Computed values

isolated slab with 6 metal-atom layers built from bulk non-polar Pbcn ZrO2 in the (100) orientation, indexed with a = 5.0 Å, b = 5.6 Å, c = 5.2 Å, coverage of 2 H2O per 29 Å² on each surface | r2SCAN+rVV10 (remark: not checked against measurements; the Pbcn crystal isn't quite a minimum) | distance between cation planes 1 and 2, counting inward from the surface (average of top and bottom faces): 2.584 Å | distance between cation planes 2 and 3, counting inward from the surface (average of top and bottom faces): 2.450 Å | distance between cation planes 3 and 4, counting inward from the surface (average of top and bottom faces): 2.557 Å